## α-cristobalite SiO2(101) with 4.9 single silanols per nm², loss peak (mostly the bend of OH bonded to Hf and Si) in the infrared difference spectrum (after less before, reacting groups only, field normal to the surface, 20 cm-1 line width) of the step O-HfI3* + H → O-HfI2* + HI (earlier: HfI4 binds at O-H and loses I as HI), 1.6 nm² cell
r2SCAN+rVV10 results
remark: such values missed their lab check in r2SCAN+rVV10; the product may have lower forms
harmonic frequency ω: 1153 cm⁻¹